Computed values

Q: What does r2SCAN+rVV10 give for Sr₃(AsO₄)₂ (R-3m, no. 166)?
A: The incompressibility is 97 GPa.

Task: estimate the r2SCAN+rVV10 result for P6222 TaGe2(10-10) on Pm-3m ScF3(110) (remark: this method failed a lab check: work of separation).
Answer: ideal work of separation 1.36 J m⁻²

Task: estimate the r2SCAN+rVV10 result for a film of CuSe₂(010) on Hf₂Ge(211).
Answer: ideal work of separation 2.78 J m⁻², shortest nearest-neighbor distance across the interface 2.35 Å and V_CPD 0.944 eV

Q: What does r2SCAN+rVV10 give for a film of MoO₃(100) on KPrO₂(10-14)?
A: The ideal work of separation is 0.667 J m⁻², the shortest nearest-neighbor distance across the interface is 2.75 Å and the dipole potential step across the interface is 2.67 eV.

Q: What does r2SCAN+rVV10 give for Cmcm YGe(001) on P-3m1 Ge2Sb2Te5(0001) (remark: this method failed a lab check: work of separation)?
A: The ideal work of separation is 0.854 J m⁻².

Task: estimate the r²SCAN result for BeTe (F-43m, no. 216).
Answer: ΔE_f -0.47 eV per atom

Task: estimate the r²SCAN result for Sr₂Ti₂Sb₂OF₂ (I4/mmm, no. 139).
Answer: ΔE_f -2.48 eV per atom

Task: estimate the r2SCAN+rVV10 result for 1L-CdBr₂/1L-W₀.₇₅Mo₀.₂₅Se₂.
Answer: interlayer adhesion energy 12.7 meV/Å^2, vertical distance between the layers 3.55 Å and interlayer dipole step -0.0400 eV

Task: estimate the r2SCAN+rVV10 result for Fm-3m Al(110) on Pm-3m CoGa(110).
Answer: ideal work of separation 3.29 J m⁻², shortest nearest-neighbor distance across the interface 2.43 Å and V_CPD -0.768 eV

Task: estimate the r2SCAN+rVV10 with HSE06 band edges result for the Zn₂PN₃(100)/ferroelectric orthorhombic HfO₂(210) heterointerface.
Answer: valence band offset E_v(Zn₂PN₃) − E_v(HfO₂) 1.65 eV and conduction band offset E_c(Zn₂PN₃) − E_c(HfO₂) -0.182 eV

Task: estimate the r2SCAN+rVV10 result for a film of rhombohedral CuAlO₂(01-12) on Ca₄P₂O(001).
Answer: ideal work of separation 0.835 J m⁻², shortest nearest-neighbor distance across the interface 2.24 Å and dipole potential step across the interface 0.643 eV

Task: estimate the r2SCAN+rVV10 with HSE06 band edges result for monolayer WSe₂ on an In(101) electrode (remark: this method failed a lab check: a barrier's change between two contacts, against spectra).
Answer: n-SBH 0.485 eV and p-SBH 1.26 eV

Task: estimate the r2SCAN+rVV10 result for a film of ZnSiN₂(010) on monoclinic BiVO₄(010).
Answer: ideal work of separation 2.15 J m⁻², shortest nearest-neighbor distance across the interface 1.67 Å and dipole potential step across the interface -0.447 eV

Q: What does a dielectric-dependent hybrid+SOC give for β-Al0.25In0.5Ga1.25O3/β-Al0.75In0.5Ga0.75O3 on β-Al0.25In0.5Ga1.25O3(−201) (remark: this method failed a lab check: barrier for holes)?
A: The valence band offset E_v(β-Al₀.₂₅In₀.₅Ga₁.₂₅O₃) − E_v(β-Al₀.₇₅In₀.₅Ga₀.₇₅O₃) is 0.112 eV.

Task: estimate the r2SCAN+rVV10 with HSE06 band edges result for Ti₅Si₄(100) on BaO₂H₂(011) (remark: this method failed a lab check: a barrier's change between two metals on one substrate).
Answer: n-SBH 2.31 eV and p-SBH 4.17 eV

Q: What does r2SCAN+rVV10 give for I4/m Ti5Te4(110) on Fm-3m TiN(100)?
A: The ideal work of separation is 0.814 J m⁻², the shortest nearest-neighbor distance across the interface is 2.12 Å and the V_CPD is 0.993 eV.